Simulation summary

AgGdOS [No. 129] by MACE-MPA-0 (machine-learned potential) => mean atomic volume 17.6 Å^3/atom